Computed values

Compound  Space group  Method  DOS at the Fermi level [per eV per atom]
LaNiRuSi2  I-4m2  r²SCAN  0.45